First-principles data

Within r2SCAN, neutral antisite bismuth on the silver sublattice in AgBiZn (space group C2/m, #12) (simulation box of 24 atoms) is found to have an average DOS within approximately ±0.4 eV of the Fermi level of 0.300 states/eV per atom.
Ge2PSc6Te3 (space group C2/m, #12) was studied in OFR2, where its average DOS within approximately ±0.4 eV of the Fermi level equals 0.288 states/eV per atom.
Within PBEsol, V2RhC (space group P63/mmc) is found to have an average DOS within approximately ±0.4 eV of the Fermi level of 0.750 states/eV per atom.
B2CaPdPt6Sr2 (space group C2/m, #12) was studied in r²SCAN+D3(BJ)-ATM, where its average DOS within approximately ±0.4 eV of the Fermi level equals 0.225 states/eV per atom.
LiGe2As3 (space group Imm2) was studied in PBEsol, where its average DOS within approximately ±0.4 eV of the Fermi level equals 0.116 states/eV per atom, its Hill-averaged shear modulus GH equals 21.68 GPa, its aggregate Young's modulus Y (VRH) equals 56.33 GPa, its polycrystalline Poisson's ratio ν (Hill average) equals 0.299, its polycrystalline longitudinal sound velocity equals 4.070 km/s and its shear sound speed (polycrystalline) equals 2.178 km/s.
Neutral antisite tin on the germanium sublattice (site 2 of 2) in ordered Sn0.5Ge0.2Si0.3 (space group Imm2, #44) (simulation box of 30 atoms) was studied in r²SCAN+D3(BJ)-ATM, where its average DOS within approximately ±0.4 eV of the Fermi level equals 0.090 states/eV per atom.
A neutral copper vacancy in AlCa3Cu2Ni6 (space group C2/m, #12) (simulation box of 36 atoms) was studied in PBEsol, where its average DOS within approximately ±0.4 eV of the Fermi level equals 0.664 states/eV per atom.
BiRh4Sn3Sr2 (space group P-4m2, #115) was studied in SOGGA, where its average DOS within approximately ±0.4 eV of the Fermi level equals 0.610 states/eV per atom.
A neutral iron vacancy (4-fold site) in Fe6P4Zr (space group P-6m2, #187) (simulation box of 33 atoms) was studied in MS0, where its average DOS within approximately ±0.4 eV of the Fermi level equals 0.484 states/eV per atom.
Within AM05, Sn substituting for As in In5N2PAs2 (space group Cm) (1 in 6) is found to have an average DOS within approximately ±0.4 eV of the Fermi level of 0.104 states/eV per atom.
Within r2SCAN, a neutral Ta vacancy in TaCoSi (space group Pnma) (24-atom cell) is found to have an average DOS within approximately ±0.4 eV of the Fermi level of 0.575 states/eV per atom.
WTiC2 (space group P31m) was studied in r²SCAN+SOC, where its average DOS within approximately ±0.4 eV of the Fermi level equals 0.410 states/eV per atom.
Within PBEsol, lead incorporated on the indium sublattice in InLa7 (space group Fm-3m, #225) (on 1 of 4 sublattice sites) is found to have an average DOS within approximately ±0.4 eV of the Fermi level of 1.397 states/eV per atom.
Within BEEF-vdW, a neutral tungsten vacancy (site 2 of 2) in S8TaW3 (space group Imm2, #44) (simulation box of 24 atoms) is found to have an average DOS within approximately ±0.4 eV of the Fermi level of 0.235 states/eV per atom.
Within HSE06, a neutral nitrogen vacancy in C3CrNTi3 (space group Cm, #8) (simulation box of 32 atoms) is found to have an average DOS within approximately ±0.4 eV of the Fermi level of 0.154 states/eV per atom, a spin polarization ratio near the Fermi energy of 6.67 %, a net spin magnetization integrated over the cell of 2.254 μB and a largest on-site spin moment of 2.187 μB.
Cr4NiGaS8 (space group I-4m2) was studied in r2SCAN (remark: doubtful: the run may have ended in a false, metastable or unconverged electronic or spin state), where its average DOS within approximately ±0.4 eV of the Fermi level equals 0.248 states/eV per atom and its spin polarization ratio near the Fermi energy equals -82.07 %.
Within rev-vdW-DF2, AsBa2GePt6 (space group R-3m, #166) is found to have an average DOS within approximately ±0.4 eV of the Fermi level of 0.406 states/eV per atom.
Within PBEsol, a neutral Ni vacancy in SrNi2Si (space group Pmmn) (32-atom cell) is found to have an average DOS within approximately ±0.4 eV of the Fermi level of 0.497 states/eV per atom.
Co5NiAgCu (space group P2) was studied in r2SCAN, where its average DOS within approximately ±0.4 eV of the Fermi level equals 0.835 states/eV per atom, its spin polarization ratio near the Fermi energy equals -68.28 % and its largest on-site spin moment equals 2.071 μB.
Within PBEsol, zirconium incorporated on the hafnium sublattice in C3HfNTi3 (space group R3m, #160) (on 1 of 4 sublattice sites) is found to have an average DOS within approximately ±0.4 eV of the Fermi level of 0.200 states/eV per atom.
Within r²SCAN+SOC, S3Zr2 (space group R-3, #148) is found to have an average DOS within approximately ±0.4 eV of the Fermi level of 0.419 states/eV per atom.
Within r2SCAN, Ba3In2Sn3 (space group P21/m) is found to have an average DOS within approximately ±0.4 eV of the Fermi level of 0.348 states/eV per atom.
Within HSE06, ordered ZrPtTe1.5Se2.5 (space group Pm, #6) is found to have an average DOS within approximately ±0.4 eV of the Fermi level of 0.104 states/eV per atom.
Cu2MgZn10 (space group P-1, #2) was studied in r2SCAN, where its average DOS within approximately ±0.4 eV of the Fermi level equals 0.264 states/eV per atom.